Relaxed structures from a DFT study of Ca on Ga's site next to Cl on O's site in Ga2O3 (C2/m); on the Ga site with 4 O at a mean 1.84 Å and the O site with 3 Ga at a mean 1.91 Å

They can include metastable forms, forms that only their symmetry keeps from distorting, and reference structures, such as a clean host or a free molecule. Many lattices were held, and may come from another functional. Learned potentials proposed many of the starting structures, and made any amorphous part.

A supercell with the defect (1 Ca, 1 Cl, 67 Ga and 101 O atoms, charge +2, net moment 2 μB), relaxed in HSE06:
170
Lattice="-3.3507 -4.5598 -11.2842 -1.3888 -12.1593 5.641 -10.8679 6.0797 -5.6454" pbc="T T T"
Ga -13.514 1.516 -15.252
O -13.049 -4.571 -13.497
O -13.061 -1.513 -13.512
O -13.044 1.54 -13.484
Ga -10.158 -3.053 -12.996
Ga -10.162 -0.059 -12.958
O -9.193 -4.567 -12.651
O -9.168 -1.555 -12.651
Ga -13.417 -6.083 -12.352
Ga -13.409 -3.027 -12.373
Ga -13.376 0.011 -12.346
O -11.506 -3.011 -11.708
O -11.503 0.011 -11.661
O -11.513 -6.098 -11.621
O -5.41 -4.564 -11.602
O -13.565 -7.622 -10.927
O -7.467 -6.086 -10.896
O -13.562 -4.545 -10.939
O -7.448 -3.043 -10.919
O -13.563 -1.502 -10.949
Ga -11.635 -7.725 -10.379
Ga -11.663 -4.417 -10.381
Ga -11.694 -1.432 -10.26
Ga -11.671 -10.702 -10.247
Ga -5.568 -6.081 -10.22
Ga -5.562 -3.046 -10.216
Ga -11.669 1.569 -10.245
O -9.797 -4.565 -9.959
O -3.649 -6.073 -9.907
O -9.785 -1.484 -9.917
O -9.753 1.551 -9.938
O -9.798 -7.624 -9.811
Ga -8.841 -3.025 -9.72
Ga -8.763 -9.151 -9.63
Ga -8.806 -6.08 -9.618
Ga -8.772 0.026 -9.625
O -12.047 -12.187 -9.078
O -12.027 -9.163 -9.126
O -5.903 -7.598 -9.065
O -5.938 -4.563 -9.05
O -12.042 -2.962 -9.144
O -5.914 -1.53 -9.064
O -12.034 0.068 -9.09
O -11.976 3.085 -9.076
Cl -12.226 -6.073 -8.796
O -8.296 -12.184 -7.856
O -8.225 -9.183 -7.877
O -8.374 -3.011 -7.889
O -8.319 0.024 -7.851
O -8.427 -6.105 -7.814
Ga -11.679 -9.273 -7.356
Ga -11.608 -2.863 -7.376
Ga -5.436 -13.669 -7.292
Ga -5.445 -10.644 -7.311
Ga -5.364 -7.6 -7.319
Ga -5.374 -4.565 -7.315
O -10.224 -4.087 -7.258
Ga -5.435 -1.508 -7.294
Ga -11.584 0.106 -7.315
Ga -11.57 3.091 -7.289
O -4.446 -12.156 -7.013
O -10.571 -10.698 -7.044
O -4.436 -9.136 -7.024
O -10.432 -7.903 -6.999
O -4.408 -6.077 -7.017
O -4.461 -3.032 -6.999
O -10.583 -1.391 -7.031
O -10.566 1.588 -7.018
O -10.561 4.593 -7.023
Ga -8.647 -13.692 -6.697
Ga -8.654 -10.681 -6.694
Ga -8.465 -7.695 -6.719
Ga -2.567 -3.029 -6.657
Ga -8.658 1.559 -6.724
Ga -8.494 -4.549 -6.623
Ga -8.707 -1.437 -6.631
Ca -11.088 -5.893 -6.464
O -6.773 -13.692 -5.996
O -6.763 -10.649 -5.996
O -12.912 -9.11 -6.011
O -6.705 -7.573 -6.005
O -6.716 -4.575 -6.008
O -12.873 -3.058 -6.039
O -6.797 -1.525 -6.019
O -6.787 1.535 -6.019
O -13.095 -6.07 -5.832
O -8.824 -12.162 -5.283
O -8.782 -9.122 -5.294
O -8.856 -6.061 -5.305
O -2.693 -4.544 -5.276
O -8.783 -3.015 -5.266
O -8.835 0.019 -5.274
O -8.836 3.049 -5.298
O -2.768 -1.572 -5.24
Ga -6.935 -12.171 -4.591
Ga -6.913 -9.15 -4.564
Ga -13.17 -7.546 -4.553
Ga -6.877 -6.091 -4.581
Ga -6.934 -3.012 -4.561
Ga -6.954 0.009 -4.603
Ga -6.945 3.031 -4.607
O -11.093 -7.527 -4.472
O -11.108 -4.624 -4.403
O -5.038 -15.214 -4.27
O -5.02 -12.169 -4.276
O -5.015 -9.11 -4.279
O -4.997 -6.08 -4.259
O -11.141 -1.536 -4.295
O -5.061 0.001 -4.252
O -11.16 1.52 -4.271
O -5.054 -3.056 -4.235
Ga -4.052 -13.696 -3.969
Ga -4.045 -10.639 -3.983
Ga -10.161 -9.088 -4.024
Ga -4.007 -7.603 -3.979
Ga -4.018 -4.554 -3.974
Ga -10.172 -3.061 -4.003
Ga -4.088 -1.523 -3.951
Ga -10.179 -0.003 -3.98
Ga -10.174 3.043 -3.998
Ga -10.067 -6.081 -3.863
O -7.297 -7.593 -3.453
O -7.299 -4.578 -3.456
O -7.304 1.52 -3.458
O -7.274 -10.653 -3.428
O -7.288 -1.508 -3.423
O -3.644 -13.693 -2.185
O -3.652 -10.623 -2.195
O -9.724 -9.069 -2.247
O -3.552 -7.601 -2.206
O -3.577 -4.55 -2.199
O -9.729 -3.062 -2.221
O -3.605 -1.527 -2.184
O -3.584 1.505 -2.199
O -9.67 -6.08 -2.139
Ga -6.816 -10.631 -1.653
Ga -6.836 -7.594 -1.67
Ga -6.801 -4.575 -1.695
Ga -6.824 -1.524 -1.658
O -5.852 -9.1 -1.378
O -5.827 -6.088 -1.388
O -11.961 -4.549 -1.379
O -5.849 -12.154 -1.342
O -5.858 -3.048 -1.33
Ga -3.914 -6.082 -1.056
Ga -3.944 -12.153 -1.044
Ga -3.94 -9.113 -1.039
Ga -10.062 -7.609 -1.008
Ga -10.078 -4.555 -1.02
Ga -3.93 -3.044 -1.033
Ga -3.931 -0.007 -1.042
O -8.164 -7.603 -0.361
O -2.037 -6.057 -0.366
O -8.147 -4.588 -0.398
O -2.041 -3.021 -0.352
O -4.152 -10.562 0.393
O -4.072 -7.599 0.358
O -10.22 -6.082 0.371
O -4.091 -4.553 0.36
Ga -2.182 -7.602 1.031
Ga -2.313 -10.661 1.111
Ga -2.202 -4.561 1.053
O -6.443 -9.107 1.39
O -6.412 -6.097 1.368
Ga -5.475 -10.634 1.679
Ga -5.413 -7.614 1.655
O -2.499 -9.119 2.205
O -2.524 -6.091 2.195
O -2.577 -12.15 2.307
Ga -2.1 -12.14 4.058

A supercell with the defect (1 Ca, 1 Cl, 67 Ga and 101 O atoms, charge +2), relaxed in HSE06:
170
Lattice="-3.3507 -4.5598 -11.2842 -1.3888 -12.1593 5.641 -10.8679 6.0797 -5.6454" pbc="T T T"
Ga -13.523 1.496 -15.253
O -13.03 -4.576 -13.537
O -13.074 -1.507 -13.528
O -13.06 1.496 -13.488
Ga -10.125 -3.027 -13.014
Ga -10.181 -0.016 -12.947
O -9.167 -1.516 -12.675
O -9.204 -4.559 -12.628
Ga -13.405 -6.081 -12.391
Ga -13.405 -3.02 -12.433
Ga -13.414 -0.01 -12.337
O -11.502 -2.979 -11.757
O -11.521 0.009 -11.655
O -5.409 -4.559 -11.611
O -11.497 -6.076 -11.543
O -13.521 -4.542 -11.027
O -13.534 -7.58 -10.889
O -7.466 -6.079 -10.898
O -7.452 -3.038 -10.922
O -13.575 -1.514 -10.943
Ga -11.609 -7.782 -10.433
Ga -11.598 -4.339 -10.443
Ga -11.673 1.567 -10.252
Ga -11.69 -10.692 -10.222
Ga -5.568 -6.081 -10.216
Ga -5.561 -3.049 -10.221
Ga -11.689 -1.417 -10.25
O -9.805 -7.572 -9.898
O -3.648 -6.087 -9.928
O -9.796 -4.534 -9.896
O -9.778 -1.49 -9.925
O -9.771 1.548 -9.931
Ga -8.779 -9.104 -9.602
Ga -8.791 -6.056 -9.599
Ga -8.777 -2.997 -9.615
Ga -8.783 0.029 -9.634
O -12.033 -2.96 -9.156
O -12.035 -12.186 -9.079
O -12.051 -9.118 -9.125
O -5.886 -7.606 -9.071
O -5.901 -4.565 -9.068
O -5.857 -1.518 -9.085
O -12.047 0.065 -9.084
O -12.011 3.058 -9.054
Cl -12.623 -5.71 -8.54
O -8.157 -9.197 -7.886
O -8.149 -2.925 -7.898
O -8.297 0.041 -7.871
O -8.285 -12.166 -7.834
O -8.289 -6.066 -7.845
Ga -11.539 -2.957 -7.366
Ga -5.441 -13.667 -7.301
Ga -5.469 -10.636 -7.332
Ga -11.566 -9.145 -7.336
Ga -5.419 -7.606 -7.305
Ga -5.429 -4.567 -7.305
Ga -5.439 -1.53 -7.308
Ga -11.565 0.062 -7.317
Ga -11.563 3.069 -7.277
O -10.389 -7.81 -7.203
O -10.361 -4.277 -7.145
O -4.447 -12.146 -7.022
O -10.57 -10.674 -7.05
O -4.452 -9.138 -6.996
O -4.449 -6.085 -7.007
O -4.462 -3.05 -6.997
O -10.563 -1.435 -7.046
O -10.566 1.561 -7.011
O -10.564 4.584 -7.017
Ga -8.58 -7.679 -6.762
Ga -8.556 -4.445 -6.78
Ga -8.657 -13.684 -6.686
Ga -8.668 -10.652 -6.686
Ga -2.549 -3.098 -6.666
Ga -8.651 -1.471 -6.71
Ga -8.652 1.545 -6.728
Ca -11.08 -6.055 -6.322
O -6.778 -13.697 -6.015
O -6.746 -10.654 -5.983
O -12.902 -9.107 -6.01
O -6.759 -7.611 -6.002
O -6.771 -4.57 -6.008
O -6.75 -1.483 -5.993
O -6.76 1.545 -6.029
O -13.141 -6.091 -5.798
O -8.828 -12.163 -5.282
O -8.808 -9.157 -5.284
O -8.866 -6.104 -5.275
O -2.707 -4.562 -5.275
O -8.786 -2.985 -5.276
O -8.814 0.02 -5.305
O -8.826 3.043 -5.298
O -2.791 -1.611 -5.197
Ga -6.958 -12.175 -4.604
Ga -6.957 -9.135 -4.582
Ga -6.943 -6.095 -4.629
Ga -6.959 -3.032 -4.578
Ga -6.945 -0.004 -4.614
Ga -6.931 3.037 -4.617
Ga -13.152 -7.574 -4.492
O -5.024 -15.227 -4.284
O -5.032 -12.209 -4.312
Ga -4.107 -10.67 -4.277
O -11.14 -7.52 -4.326
O -5.029 -6.101 -4.252
O -11.125 -4.635 -4.314
O -11.136 -1.55 -4.297
O -5.033 0.007 -4.282
O -11.153 1.505 -4.275
O -5.015 -9.131 -4.214
O -5.078 -3.074 -4.233
Ga -10.181 -9.086 -4.02
Ga -4.01 -7.603 -3.961
Ga -4.047 -4.572 -3.983
Ga -10.155 -3.076 -4.017
Ga -10.157 -0.016 -4.026
Ga -10.179 3.034 -4.017
Ga -4.051 -13.724 -3.946
Ga -4.131 -1.544 -3.917
Ga -10.037 -6.091 -3.827
O -7.327 -4.589 -3.459
O -7.267 1.522 -3.476
O -7.258 -10.653 -3.436
O -7.291 -7.607 -3.441
O -7.276 -1.509 -3.41
O -3.189 -11.026 -2.564
O -3.654 -13.729 -2.157
O -9.72 -9.084 -2.241
O -3.575 -7.608 -2.175
O -3.595 -4.537 -2.206
O -9.718 -3.058 -2.214
O -3.628 -1.521 -2.168
O -3.606 1.516 -2.212
O -9.652 -6.087 -2.104
Ga -6.818 -10.639 -1.669
Ga -6.813 -7.615 -1.674
Ga -6.794 -4.594 -1.72
Ga -6.817 -1.524 -1.644
O -5.806 -12.15 -1.409
O -5.772 -9.137 -1.432
O -5.82 -6.101 -1.373
O -11.957 -4.542 -1.375
O -5.868 -3.058 -1.347
Ga -3.912 -6.032 -1.052
Ga -10.055 -7.625 -1.011
Ga -10.082 -4.563 -1.021
Ga -3.941 -3.034 -1.019
Ga -3.933 0.007 -1.027
Ga -4.015 -12.323 -0.868
Ga -3.964 -8.958 -0.855
O -2.053 -9.147 -0.42
O -8.138 -7.62 -0.361
O -2.037 -6.067 -0.371
O -8.15 -4.606 -0.426
O -2.045 -3.03 -0.352
O -4.168 -10.568 0.295
O -4.088 -7.543 0.423
O -10.216 -6.085 0.38
O -4.104 -4.541 0.366
Ga -2.156 -7.584 1.046
Ga -2.199 -4.55 1.047
Ga -2.277 -10.665 1.113
O -6.41 -9.086 1.351
O -6.434 -6.053 1.38
Ga -5.469 -10.621 1.666
Ga -5.452 -7.564 1.709
O -2.519 -9.119 2.191
O -2.512 -6.085 2.182
O -2.624 -12.137 2.319
Ga -2.094 -12.143 4.058
